TASK run on C4H3Cl2NS in P21/c, monoclinic, at 1.5 GPa finished: directionally averaged hole effective mass (harmonic mean) = 2.231 m_0